First-principles data

Crystal & System & Functional & Remark & Lower bound on the transition state's imaginary frequency [cm-1] \\
\hline
hydroxylated monoclinic HfO$_{2}$($\bar{1}$11), with 2.3 terminal OH, 2.3 bridging OH and 2.3 H$_{2}$O per nm² & reaction O-H* + Hf(NMe2)4 → O-Hf(NMe2)3* + HNMe2 (first ligand exchange), periodic cell with a 1.31 nm² cross section & r²SCAN+rVV10 & so low a frequency is only rough & 77 \\
OH-terminated α-cristobalite SiO$_{2}$(101) with 4.9 OH nm⁻² as single silanols & reaction Ge-O-H* + SiH3(NiPr2) → Ge-O-SiH3* + HNiPr2 (next cycle's ligand exchange; following O-H* + GeCl4 → O-GeCl3* + HCl and then O-GeCl3* + H2O → O-GeCl2(OH)* + HCl and then O-GeCl2(OH)* + H2O → O-GeCl(OH)2* + HCl and then O-GeCl(OH)2* + H2O → O-Ge(OH)3* + HCl; the grafted Ge is bonded to one O of the surface), periodic cell with a 1.63 nm² cross section & r²SCAN+rVV10 & the saddle covers only a later part of the step; so low a frequency is only rough & 71 \\